Simulation summary

When YN2 (space group C2/c) is calculated with HSE06 hybrid DFT, the near-Fermi-level density of states (DOS, window half-width ≈ 0.2 eV) is 0.394 states/eV per atom.